Computed values

Task: estimate the r2SCAN+rVV10, against HSE06's band edges result for interstitial H in InAl2Sb3 (space group P63mc).
Answer: depth of the donor charge transition level from the CBM 1.12 eV, energy of the defect's acceptor level (E_VBM = 0) 0.24 eV, depth of the deepest CTL from the closest band edge 0.24 eV and formation energy of interstitial H⁺ with the Fermi level at the valence band maximum 1.59 eV

Q: What does r2SCAN, against HSE06's band edges give for interstitial Cu (Cuᵢ) in low quartz (silicon dioxide)?
A: The depth of the donor charge transition level from the CBM is 1.72 eV, the energy of the defect's acceptor level (E_VBM = 0) is 6.06 eV and the depth of the deepest CTL from the closest band edge is 1.72 eV.

Q: What does r2SCAN, against HSE06's band edges give for interstitial H (Hᵢ) in BeGeAs₂ (space group Pna2₁)?
A: The depth of the donor charge transition level from the CBM is 0.51 eV, the energy of the defect's acceptor level (E_VBM = 0) is 0.58 eV, the depth of the deepest CTL from the closest band edge is 0.51 eV and the formation energy of interstitial H⁺ with the Fermi level at the valence band maximum is 1.63 eV.

Q: What does r2SCAN, against HSE06's band edges give for interstitial Cu (Cuᵢ) in YScAl₂O₆ (space group Pmn2₁)?
A: The depth of the donor charge transition level from the CBM is 1.21 eV, the energy of the defect's acceptor level (E_VBM = 0) is 6.07 eV and the depth of the deepest CTL from the closest band edge is 1.81 eV.